First-principles data

## AlPt2Mg(100) surface in I4/mmm, film thickness 4.1 Å
HSE03+SOC results
work function Φ: 4.2 eV

## Ni4PtFe2(010) surface in Cm, film thickness 5.1 Å
GGA-PBEsol results
work function Φ: 4.6 eV